First-principles data

Task: estimate the PBE result for Vac_Si⁰ in Si2GeO6 (C2) (36-atom cell).
Answer: M_tot per cell 2 μ_B and maximum spin magnetic moment on a single atom 0.545 μ_B

Task: estimate the r2SCAN+rVV10 result for Mo3ReS4Te4 (Pm).
Answer: DOS near E_F (about ±0.4 eV) 0.238 states/eV per atom

Task: estimate the rev-vdW-DF2 result for P_Se in MoSeTe (P-6m2) (1 in 8).
Answer: length of lattice vector a 3.418 Å, cell length c 13.29 Å, mean distance between the dopant and its 3 nearest neighbours 2.439 Å and relative change in mean atomic volume -1.679 %

Q: What does PBEsol give for a sheet of MnZnCl4?
A: The maximum spin magnetic moment on a single atom is 4.422 μ_B.